Computed values

bare Ru(0001) versus amorphous SiO2 with 4.1 OH per nm², initial uptake of tricarbonyl(trimethylenemethane)ruthenium after the inhibitor pentanenitrile (100 Pa; a full layer wherever it stays), precursor at 10 Pa | transition-state theory on r2SCAN+rVV10 (no better than guessing on published processes) (remark: this method missed its lab check on sticking probabilities; first steps on ideal surfaces, not a film's selectivity; one patch of a glass that a learned potential made; the limits are for a further step that takes 1 s or no time; the reference surface relaxed to a lower form; the slab has a lower form; this approach missed its lab check on selectivity; uptake on Ru(0001) is rough) | lower limit of log10 of the uptake rate on Ru(0001) over that on SiO2 (250 °C): -0.8 | lower limit of log10 of the uptake rate on Ru(0001) over that on SiO2 (350 °C): -0.8 | upper limit of log10 of the uptake rate on Ru(0001) over that on SiO2 (250 °C): 2.6 | upper limit of log10 of the uptake rate on Ru(0001) over that on SiO2 (350 °C): 4.4